Within ωB97M-V/SMD//B3LYP-D4, the first TS of Si-O cleavage (SiO2 cluster model Si(OH)F2-OSi(OH)3, etchant HF with H3O⁺, aqueous) (3 further explicit waters, etchant at 1 mol/L, its parts already together, associative path; at this point: Si-F forms) is found to have a WBI(Si–O_leaving) of 0.70, a partial charge on the central Si from IAO population analysis of 2.04 e, an IAO-derived partial atomic charge on the O being displaced of -1.02 e and a Wiberg bond order of the Si–F bond being formed of 0.20.

the second transition state in the aqueous cleavage of the Si-O bond of Si(OSiH3)2F-OSiH3 (a cluster model of SiO2) by OH⁻ with N(CH3)4⁺ (3 further explicit waters, etchant at 1 mol/L, its parts already together, associative path; at this point: Si-O breaks) was studied in ωB97M-V/SMD//B3LYP-D4, where its WBI(Si–O_leaving) equals 0.19, its partial charge on the central Si from IAO population analysis equals 1.93 e and its IAO-derived partial atomic charge on the O being displaced equals -1.03 e.

Within ωB97M-V/SMD//B3LYP-D4, the first transition state in the aqueous cleavage of the Si-O bond of Si(OH)3-OSiH3 (a cluster model of SiO2) by water (1 further explicit water, in pure water, associative path; at this point: Si-O forms) is found to have a WBI(Si–O_leaving) of 0.63, a partial charge on the central Si from IAO population analysis of 1.89 e, an IAO-derived partial atomic charge on the O being displaced of -1.03 e and a Wiberg bond order of the Si–O bond being formed of 0.37.

the second transition state for Si–O bond breaking in SiO2 wet etching by aqueous F⁻ (cluster model Si(OSiH3)2Cl-OSiH3) (3 further explicit waters, etchant at 1 mol/L, associative path; at this point: Si-O breaks) was studied in ωB97M-V/SMD//B3LYP-D4, where its WBI(Si–O_leaving) equals 0.10, its partial charge on the central Si from IAO population analysis equals 1.81 e and its IAO-derived partial atomic charge on the O being displaced equals -1.04 e.

Within ωB97M-V/SMD//B3LYP-D4, the first transition state in the aqueous cleavage of the Si-O bond of Si(OH)2F-OSiH3 (a cluster model of SiO2) by HF2⁻ with NH4⁺ (3 further explicit waters, etchant at 1 mol/L, its parts already together, associative path; at this point: Si-F forms and H transfer) is found to have a WBI(Si–O_leaving) of 0.73, a partial charge on the central Si from IAO population analysis of 1.96 e, an IAO-derived partial atomic charge on the O being displaced of -1.02 e and a Wiberg bond order of the Si–F bond being formed of 0.21.

Within ωB97M-V/SMD//B3LYP-D4, the third intermediate in the aqueous cleavage of the Si-O bond of SiF3-OSi(OH)2F (a cluster model of SiO2) by OH⁻ (3 further explicit waters, etchant at 1 mol/L, associative path; at this point: adduct) is found to have a WBI(Si–O_leaving) of 0.55, a partial charge on the central Si from IAO population analysis of 1.94 e and an IAO-derived partial atomic charge on the O being displaced of -1.04 e.

Within ωB97M-V/SMD//B3LYP-D4, the first intermediate in the aqueous cleavage of the Si-O bond of Si(NHSiH3)(OSiH3)(OH)-OSiH3 (a cluster model of silicon oxynitride) by H3PO4 (3 further explicit waters, etchant at 1 mol/L, associative path; at this point: adduct) is found to have a WBI(Si–O_leaving) of 0.67, a partial charge on the central Si from IAO population analysis of 1.85 e and an IAO-derived partial atomic charge on the O being displaced of -1.01 e.

the intermediate in the aqueous cleavage of the Si-O bond of Si(OH)3-OHf(OH)3 (a cluster model of a silicate of Hf) by F⁻ (3 further explicit waters, etchant at 1 mol/L, associative path; at this point: adduct) was studied in ωB97M-V/SMD//B3LYP-D4, where its WBI(Si–O_leaving) equals 0.46, its partial charge on the central Si from IAO population analysis equals 1.91 e, its IAO-derived partial atomic charge on the O being displaced equals -0.83 e and its Wiberg bond index of the newly formed Si–F bond equals 0.49.

the second intermediate in the aqueous cleavage of the Si-O bond of Si(OH)2F-OSiH3 (a cluster model of SiO2) by H2O2 (keeping its O-O bond) (3 further explicit waters, etchant at 1 mol/L, associative path; at this point: adduct) was studied in ωB97M-V/SMD//B3LYP-D4, where its WBI(Si–O_leaving) equals 0.39, its partial charge on the central Si from IAO population analysis equals 1.92 e and its IAO-derived partial atomic charge on the O being displaced equals -0.85 e.

Within ωB97M-V/SMD//B3LYP-D4, the second intermediate in the aqueous cleavage of the Si-O bond of SiH2(OSiH3)-OSiH3 (a cluster model of hydrogen silsesquioxane) by HF with H3O⁺ (3 further explicit waters, etchant at 1 mol/L, its parts already together, associative path; at this point: adduct) is found to have a WBI(Si–O_leaving) of 0.70, a partial charge on the central Si from IAO population analysis of 1.40 e, an IAO-derived partial atomic charge on the O being displaced of -0.99 e and a Wiberg bond index of the newly formed Si–F bond of 0.56.

Within ωB97M-V/SMD//B3LYP-D4, SiF3-OSO2OH(aq) (before the bond indicated by the dash is attacked) is found to have a WBI(Si–O_leaving) of 0.69, a partial charge on the central Si from IAO population analysis of 2.18 e, an IAO-derived partial atomic charge on the O being displaced of -0.94 e, a HOMO level of -12.368 eV and a LUMO energy (may be a diffuse state) of 0.474 eV.

the first intermediate in the aqueous cleavage of the Si-O bond of Si(OH)2-O in the ring Si(OH)2O(SiH2O)4 (a cluster model of SiO2) by acid hydrolysis with H3O⁺ (3 further explicit waters, etchant at 1 mol/L, associative path; at this point: adduct) was studied in ωB97M-V/SMD//B3LYP-D4, where its WBI(Si–O_leaving) equals 0.67, its partial charge on the central Si from IAO population analysis equals 1.89 e and its IAO-derived partial atomic charge on the O being displaced equals -1.01 e.

Within ωB97M-V/SMD//B3LYP-D4, the second transition state in the aqueous cleavage of the Si-O bond of Si(CH(CH3)2)(OH)2-OSiH3 (a cluster model of a low-k film or a silane's monolayer) by water (3 further explicit waters, in pure water, associative path; at this point: Si-O breaks and H transfer) is found to have a WBI(Si–O_leaving) of 0.42, a partial charge on the central Si from IAO population analysis of 1.76 e and an IAO-derived partial atomic charge on the O being displaced of -0.95 e.

the intermediate in the aqueous cleavage of the Si-O bond of Si(OH)3-OSi(OH)3 (a cluster model of SiO2) by F⁻ with NH4⁺ (3 further explicit waters, etchant at 1 mol/L, its parts already together, associative path; at this point: adduct) was studied in ωB97M-V/SMD//B3LYP-D4, where its WBI(Si–O_leaving) equals 0.55, its partial charge on the central Si from IAO population analysis equals 1.91 e, its IAO-derived partial atomic charge on the O being displaced equals -1.05 e and its Wiberg bond index of the newly formed Si–F bond equals 0.48.

Within ωB97M-V/SMD//B3LYP-D4, the second transition state in the aqueous cleavage of the Si-O bond of Si(NH2)(OH)2-OSiH3 (a cluster model of silicon oxynitride) by OH⁻ (3 further explicit waters, etchant at 1 mol/L, associative path; at this point: Si-O breaks) is found to have a WBI(Si–O_leaving) of 0.23, a partial charge on the central Si from IAO population analysis of 1.84 e and an IAO-derived partial atomic charge on the O being displaced of -1.04 e.

Within ωB97M-V/SMD//B3LYP-D4, the second transition state in the aqueous cleavage of the Si-O bond of Si(OH)-O at a bridgehead of the cage Si(OSiH2O)3SiH (a cluster model of SiO2) by HF (3 further explicit waters, etchant at 1 mol/L, associative path; at this point: Si-O breaks and H transfer) is found to have a WBI(Si–O_leaving) of 0.40, a partial charge on the central Si from IAO population analysis of 1.92 e and an IAO-derived partial atomic charge on the O being displaced of -0.91 e.

Within ωB97M-V/SMD//B3LYP-D4, transition state 2 of the aqueous-phase SiF3-OSi(OH)2F + HF reaction (Si–O scission, cluster model of SiO2) (3 further explicit waters, etchant at 1 mol/L, associative path; at this point: Si-O forms and H transfer) is found to have a WBI(Si–O_leaving) of 0.57, a partial charge on the central Si from IAO population analysis of 2.00 e, an IAO-derived partial atomic charge on the O being displaced of -1.04 e and a Wiberg bond order of the Si–O bond being formed of 0.25.

Within ωB97M-V/SMD//B3LYP-D4, the first transition state in the aqueous cleavage of the Si-O bond of Si(OH)3-OGa(OH)2(H2O) (a cluster model of a silicate of Ga) by water (helped by H3PO4) (3 further explicit waters, etchant at 1 mol/L, associative path; at this point: Si-O forms) is found to have a WBI(Si–O_leaving) of 0.75, a partial charge on the central Si from IAO population analysis of 1.90 e, an IAO-derived partial atomic charge on the O being displaced of -0.99 e and a Wiberg bond order of the Si–O bond being formed of 0.20.

TS3 for Si–O bond cleavage in Si(OSiH3)F2-OSiH3 (SiO2 cluster model) by aqueous HF2⁻ (3 further explicit waters, etchant at 1 mol/L, associative path; at this point: Si-O breaks) was studied in ωB97M-V/SMD//B3LYP-D4, where its WBI(Si–O_leaving) equals 0.06, its partial charge on the central Si from IAO population analysis equals 2.02 e and its IAO-derived partial atomic charge on the O being displaced equals -0.91 e.

the first intermediate in the aqueous cleavage of the Si-O bond of SiF3-OPO(OH)2 (a cluster model of phosphosilicate glass) by acid hydrolysis with H3O⁺ (3 further explicit waters, etchant at 1 mol/L, associative path; at this point: adduct) was studied in ωB97M-V/SMD//B3LYP-D4, where its WBI(Si–O_leaving) equals 0.63, its partial charge on the central Si from IAO population analysis equals 2.06 e and its IAO-derived partial atomic charge on the O being displaced equals -0.97 e.

the third transition state in the aqueous cleavage of the Si-O bond of SiF-O at a corner of the cage Si4O6, whose other corners bear H (a cluster model of SiO2) by acid hydrolysis with H3O⁺ (3 further explicit waters, etchant at 1 mol/L, associative path; at this point: H transfer) was studied in ωB97M-V/SMD//B3LYP-D4, where its WBI(Si–O_leaving) equals 0.45, its partial charge on the central Si from IAO population analysis equals 1.88 e and its IAO-derived partial atomic charge on the O being displaced equals -0.88 e.

Within ωB97M-V/SMD//B3LYP-D4, the fourth intermediate in the aqueous cleavage of the Si-O bond of Si(OH)3-OB(OH)3⁻ (a cluster model of borosilicate glass) by HF with H3O⁺ (3 further explicit waters, etchant at 1 mol/L, its parts already together, associative path; at this point: adduct) is found to have a WBI(Si–O_leaving) of 0.37, a partial charge on the central Si from IAO population analysis of 1.92 e, an IAO-derived partial atomic charge on the O being displaced of -0.71 e and a Wiberg bond index of the newly formed Si–F bond of 0.51.

Within ωB97M-V/SMD//B3LYP-D4, the second transition state in the aqueous cleavage of the Si-O bond of Si(CH3)3-OSiH3 (a cluster model of a low-k organosilicate) by OH⁻ (3 further explicit waters, etchant at 1 mol/L, associative path; at this point: Si-O breaks) is found to have a WBI(Si–O_leaving) of 0.21, a partial charge on the central Si from IAO population analysis of 1.52 e and an IAO-derived partial atomic charge on the O being displaced of -1.05 e.

Within ωB97M-V/SMD//B3LYP-D4, the intermediate formed during F⁻-induced Si–O scission of the SiO2 model cluster Si(OH)3-OSiH3 in water (3 further explicit waters, etchant at 1 mol/L, associative path; at this point: adduct) is found to have a WBI(Si–O_leaving) of 0.54, a partial charge on the central Si from IAO population analysis of 1.90 e, an IAO-derived partial atomic charge on the O being displaced of -1.02 e and a Wiberg bond index of the newly formed Si–F bond of 0.46.